Computed values

At the rev-vdW-DF2 level, atomic F adsorbed on TiN(111), with a full layer of O in the places of the next N (coverage 1.08 per nm²) (remark: an idealized termination; a bond of the surface opens) shows a shortest bond from adsorbate F to surface Ti of 1.76 Å.

According to rev-vdW-DF2, SiF4 adsorbed on bare C54-TiSi2(001) (coverage 0.64 per nm², intact) (remark: the thin slab distorts; the surface is metastable, as it has a lower form; a bond of the surface opens) has a shortest bond from adsorbate F to surface Ti of 2.02 Å.